Computed values

Task: estimate the LAK result for NiSi [Pmmn] (remark: doubtful: it includes the strain energy of another functional's geometry).
Answer: E_form -0.3 eV/atom
In experiments on NiSi (Pnma), the formation enthalpy is -20.6 kcal/mol, or -0.447 eV/atom (298 K).